First-principles data

Task: estimate the DFT-r2SCAN result for Cd2Si3Se4S4 (space group P-4, no. 81).
Answer: formation energy -0.66 eV per atom

Task: estimate the r2SCAN+rVV10 result for Cs4OAt2 (space group Pbam).
Answer: formation energy -1.40 eV per atom

Task: estimate the r2SCAN+rVV10 result for technetium mononitride (space group F-43m, no. 216).
Answer: volume 11.7 Å³ per atom

Task: estimate the DFT-r2SCAN result for Li2CuTaS4 (space group P-42m, no. 111).
Answer: volume 25.3 Å³ per atom